Simulation summary

[DFT-r2SCAN] wurtzite Al0.67Sc0.33N:Ge with 6.25% cation-site substitution and 2.08% of cation sites vacant for charge compensation, stress-free, one quasi-random Al28Sc16Ge3N48 cell, single domain (remark: not checked against measurements): elastic constant C11 = 294 GPa, elastic constant C12 = 138 GPa, elastic constant C13 = 119 GPa, elastic constant C33 = 204 GPa, elastic constant C44 = 96 GPa
[r2SCAN+rVV10] Ti/C co-substituted wurtzite AlN (2.08% of cation sites Ti, 2.08% of anion sites C), stress-free, one quasi-random Al47TiCN47 cell, single domain (remark: not checked against measurements): elastic constant C11 = 403 GPa, elastic constant C12 = 142 GPa, elastic constant C13 = 109 GPa, elastic constant C33 = 373 GPa, elastic constant C44 = 121 GPa
[DFT-r2SCAN] polar orthorhombic (Pca21) ZrO2 with Ti on 12.5% of the cation sites, stress-free, one quasi-random Zr28Ti4O64 cell, single domain, axis 1 the long one and 3 along the polarization as counted from fluorite (remark: not checked against measurements): elastic constant C11 = 205 GPa, elastic constant C22 = 352 GPa, elastic constant C33 = 355 GPa, elastic constant C23 = 102 GPa, elastic constant C13 = 39 GPa, elastic constant C12 = 66 GPa
[DFT (LDA)] wurtzite-structure GaN with 8.33% of its cation sites occupied by B, (0001) film at -3% biaxial strain, one quasi-random Ga44B4N48 cell, single domain (remark: not checked against measurements): elastic constant C11 = 445 GPa, elastic constant C12 = 192 GPa, elastic constant C13 = 120 GPa, elastic constant C33 = 487 GPa, elastic constant C44 = 98 GPa
[DFT-r2SCAN] polar orthorhombic (Pca21) ZrO2 with Lu on 6.25% of the cation sites and compensating vacancies on 1.56% of the O sites, (001) film at 0% biaxial strain, one quasi-random Zr30Lu2O63 cell, single domain, axis 1 the long one and 3 along the polarization as counted from fluorite (remark: not checked against measurements): elastic constant C11 = 343 GPa, elastic constant C22 = 377 GPa, elastic constant C33 = 377 GPa, elastic constant C23 = 126 GPa, elastic constant C13 = 105 GPa, elastic constant C12 = 136 GPa
[r2SCAN+rVV10] (Li, Ga)-codoped w-ZnO with Li on 8.33% and Ga on 8.33% of cation sites, stress-free, one quasi-random Zn40Li4Ga4O48 cell, single domain (remark: not checked against measurements): elastic constant C11 = 198 GPa, elastic constant C12 = 120 GPa, elastic constant C13 = 102 GPa, elastic constant C33 = 193 GPa, elastic constant C44 = 37 GPa
[r2SCAN+rVV10] polar orthorhombic (Pca21) ZrO2 with La on 12.5% of the cation sites and F on 6.25% of the anion sites, stress-free, one quasi-random Zr28La4O60F4 cell, single domain, axis 1 the long one and 3 along the polarization as counted from fluorite (remark: not checked against measurements): elastic constant C11 = 308 GPa, elastic constant C22 = 337 GPa, elastic constant C33 = 348 GPa, elastic constant C23 = 131 GPa, elastic constant C13 = 109 GPa, elastic constant C12 = 126 GPa
[r2SCAN+rVV10] wurtzite-structure ZnO with 25% of its cation sites occupied by Mg, stress-free, one quasi-random Zn36Mg12O48 cell, single domain (remark: not checked against measurements): elastic constant C11 = 208 GPa, elastic constant C12 = 126 GPa, elastic constant C13 = 112 GPa, elastic constant C33 = 204 GPa, elastic constant C44 = 41 GPa